First-principles data

According to GGA-PBEsol, HfTiSi$_2$O$_8$ in I$\bar{4}$m2 (lattice parameters set to HfSnSi$_2$O$_8$ values) has an average nearest-neighbour interatomic distance of 1.722 Å and an avg. NN distance at the Ti site (8 neighbors) of 2.154 Å.